First-principles data

## TiAs (titanium arsenide) (space group P63/mmc, no. 194), neutral vacant arsenic site (site 2 of 2), 32-atom supercell, As-rich conditions
PET-OMAD-S (machine-learned potential) results
formation enthalpy: 3.46 eV

## Si3GeO8 (space group C2), neutral Ge-on-Si antisite (site 1 of 2), 24-atom cell, from the pure elements
RPBE results
remark: doubtful: it includes the strain energy of another functional's geometry
formation enthalpy: 3.33 eV

## LuYAl2O6 (space group Imm2, no. 44), neutral vacant lutetium site, 40-atom cell, chemical potentials of the pure elements
SevenNet-l3i5 (machine-learned potential) results
formation enthalpy: 11.97 eV

## beta-MoB2 (space group R-3m), neutral N interstitial, 24-atom cell, Mo-rich
LAK results
remark: doubtful: it includes the strain energy of another functional's geometry
formation enthalpy: 3.63 eV

## HfSnSi2O8 (space group Cmm2), neutral O vacancy (site 3 of 4), 24-atom cell, from the pure elements
DFT (PBE) results
formation enthalpy: 4.30 eV

## Ti3AlN4 (space group P3m1, no. 156), neutral vacant aluminum site, 32-atom cell, chemical potentials of the pure elements
DFT (r2SCAN) results
formation enthalpy: 2.42 eV

## CdI2-type palladium ditelluride, neutral vacant tellurium site, 27-atom supercell, Te-rich conditions
MACE-MPA-0 (machine-learned potential) results
formation enthalpy: 1.11 eV

## NbC (niobium carbide) (space group P63/mmc, no. 194), neutral oxygen interstitial defect, 36-atom supercell, Nb-rich conditions
SevenNet-0 (machine-learned potential) results
formation enthalpy: 0.22 eV

## dhcp aluminum, neutral nitrogen interstitial defect, 48-atom cell, chemical potentials of the pure elements
DFT (PBEsol) results
remark: doubtful: it includes the strain energy of another functional's geometry
formation enthalpy: -0.90 eV

## W3MoS8 (space group P-6m2), neutral W vacancy (site 1 of 2), 48-atom cell, from the pure elements
PET-OMat-S+D3(BJ) (machine-learned potential) results
formation enthalpy: 6.31 eV

## LiZn (space group P4/mmm, no. 123), neutral vacant zinc site, 32-atom supercell, Zn-rich conditions
PET-OMAD-S (machine-learned potential) results
formation enthalpy: 0.58 eV

## WMoSi4 (space group P2), neutral W-on-Mo antisite (site 2 of 3), 36-atom cell, from the pure elements
DFT (PBE) results
remark: doubtful: it includes the strain energy of another functional's geometry
formation enthalpy: 0.70 eV